ZrNi, slab model of the (010) surface, approximately 10 Å thick
functional: GGA-PBEsol
N(E) within ~0.2 eV of EF: 0.944 states/eV per atom